{"compound": "Li2SrSnSe4", "space_group": "I-42m", "system": "neutral Sr-on-Li antisite, 32-atom cell", "method": "optPBE-vdW", "calculated largest energy gap near the Fermi level [eV]": 1.621, "calculated gap between the highest occupied and lowest unoccupied levels [eV]": 0.000}
{"compound": "W2Mo3S2Se8", "system": "Al_Mo center (site 3 of 3) in a sheet, 1 in 6", "method": "SCAN+rVV10", "calculated largest energy gap near the Fermi level [eV]": 0.677, "calculated gap between the highest occupied and lowest unoccupied levels [eV]": 0.022}
{"compound": "MgIn2SnAs4", "space_group": "I-42m, No. 121", "system": "Ga_Mg center, 1 in 4", "method": "TASK", "calculated largest energy gap near the Fermi level [eV]": 0.755, "calculated gap between the highest occupied and lowest unoccupied levels [eV]": 0.000}
{"compound": "MnB2TiO6", "space_group": "R-3, No. 148", "system": "Al_B center, 7.14% Al", "method": "r²SCAN", "calculated largest energy gap near the Fermi level [eV]": 1.507, "calculated gap between the highest occupied and lowest unoccupied levels [eV]": 1.507}